Simulation summary

We ran r2SCAN0 on CsRbMg₂F₆ [#225] and found that its energy of formation is -3.56 eV per atom.

We ran HSE06 on LaRhS3 [Pnma] and found that its energy of formation is -1.58 eV per atom.

We ran r2SCAN on U₂Ni₂In [#127] and found that its energy of formation is -0.19 eV per atom.

We ran isotropic Eliashberg theory in PBEsol on Ra2AgO4 [I4/mmm] and found that its superconducting temperature by isotropic Eliashberg theory is 0.0 K.

We ran r2SCAN+rVV10 on Hg4MnTe5 [I-4] and found that its density is 7.32 g/cm³, its energy above competing phases is 7 meV/atom and its cohesive energy is 2.13 eV/atom.

When trirutile Cr₂WO₆ is calculated with r2SCAN, the shear modulus is 114 GPa and the Young's modulus is 295 GPa.

When KBa₂Nb₃O₁₀ [#107] is calculated with r2SCAN, the density is 5.30 g/cm³, the energy above competing phases is 119 meV/atom and the cohesive energy is 6.23 eV/atom.

When BiSn₄AsTe₄ [#166] is calculated with r2SCAN+rVV10, the energy of formation is -0.21 eV per atom.

When AgAl5S8 [F-43m] is calculated with PBEsol, the net moment is 0.00 μB per atom.

When TmTi₃Bi₄ [#69] is calculated with r2SCAN, the energy of formation is -0.44 eV per atom.

We ran r2SCAN on KAl2H7 [P-1] and found that its calculated band gap is 4.15 eV.

We ran r2SCAN on TlCuMnS₂ [#66] and found that its calculated least direct gap is 1.39 eV.

We ran HSE06 on RbK₃Pt₂C₄ [#164] and found that its calculated band gap is 1.67 eV.

We ran r2SCAN+rVV10 on Fe(OH)₃ [#161] and found that its largest atomic moment is 3.89 μB, its magnetisation is 0.00 T and its lead of parallel spins over the best other order is -230 meV per magnetic atom.

When Li5PO [Pnma] is calculated with r2SCAN+rVV10, the net moment is 0.00 μB per atom.

When Mg₂Ni₃GaO₈ [#160] is calculated with r2SCAN, the largest atomic moment is 0.84 μB, the magnetisation is 0.25 T and the lead of parallel spins over the best other order is 5 meV per magnetic atom.

When K₂PdBr₆ [#225] is calculated with r2SCAN with spin-orbit coupling, the valley splitting of the valence edge in r2SCAN is 0.000 meV.

We ran r2SCAN on W2FeB2 [P4/mbm] and found that its largest atomic moment is 2.39 μB, its magnetisation is 0.00 T, its size of the spin polarisation at Fermi level is 0.0 % and its lead of parallel spins over the best other order is -64 meV per magnetic atom.

When Cs₂Pb₂O₃ [#199] is calculated with PBE, the calculated band gap is 1.73 eV.

We ran r2SCAN on HfGe2 [Cmcm] and found that its bulk modulus is 122 GPa.

We ran r2SCAN on Sr₃MgTa₂O₉ [#164] and found that its volume is 12.8 Å³ per atom.

When Cu3Au3Si [R-3m] is calculated with r2SCAN, the shear modulus is 33 GPa and the Young's modulus is 93 GPa.

When RbKTe [#194] is calculated with r2SCAN, the volume is 39.9 Å³ per atom.

When K₂PdBr₃F₃ [#42] is calculated with r2SCAN+rVV10, the density is 3.88 g/cm³ and the cohesive energy is 3.14 eV/atom.

When SmCuP₂ [#139] is calculated with PBE, the bulk modulus is 103 GPa.

We ran r2SCAN on CeFe₂B₆ [#71] and found that its density is 6.44 g/cm³, its energy above competing phases is 19 meV/atom, its cohesive energy is 6.08 eV/atom and its states at Fermi level is 0.29 per eV per atom.

We ran r2SCAN+rVV10 on Ba₃Zr₂O₅(O₂)₂ [#64] and found that its net moment is 0.00 μB per atom.

We ran r2SCAN on MnPdBi [F-43m] and found that its energy of formation is -0.29 eV per atom.

We ran r2SCAN on ScPt₂InAl [#136] and found that its net moment is 0.00 μB per atom.

When CaTaF7 [Imm2] is calculated with HSE06, the calculated least direct gap is 7.78 eV, the density is 4.16 g/cm³ and the energy above competing phases is -46 meV/atom.

We ran PBE on Be2(HSO4)2(SO4) [P1] and found that its volume is 12.8 Å³ per atom.

We ran r2SCAN on Ba4CaZr3O11 [Amm2] and found that its density is 5.52 g/cm³, its energy above competing phases is 108 meV/atom and its cohesive energy is 6.45 eV/atom.